Computed values

According to PBE+D3(BJ), a two-dimensional (2D) nanosheet of BiSbTe$_3$ (P2$_1$/m) (2 layers) has an ionization energy of 4.81 eV.